Q: What does HSE06 hybrid DFT give for Be$_\text{Si}$-Ti$_\text{Si}$ in 4H-silicon carbide in P6$_3$mc (4H polytype, charge 0, spin 1, on the hexagonal site of Si and the quasi-cubic site of Si, about Cs symmetry, nucleus: Ti with 4 C at 1.99 to 2.06 Å, part of the defect, 4.33 Å from the atom with the most spin) (remark: transition-metal guests' couplings missed their lab check; much of the isotropic part may be the PAW potential's error; the orbital term is left out, and may be large)?
A: The ⁴⁷Ti isotropic hyperfine coupling constant is -3.61 MHz.

Task: estimate the PBEsol on HSE06 geometries result for Mg$_\text{Ti}$-Va$_\text{O}$ in rutile titanium dioxide (charge +1, spin 1/2, about C1 symmetry, nucleus: Ti with 6 O at 1.87 to 2.10 Å, 4.54 Å from the atom with the most spin, mean of 2 alike) (remark: this charge is never the stable one).
Answer: ⁴⁷Ti isotropic hyperfine coupling constant 0.00 MHz, dipolar hyperfine constant T for ⁴⁷Ti (A∥ = a$_{iso}$ + 2T) -0.24 MHz, ⁴⁷Ti QCC -17.7 MHz and ∫(ρ↑ − ρ↓) dV over the atom's Voronoi cell -0.001 electrons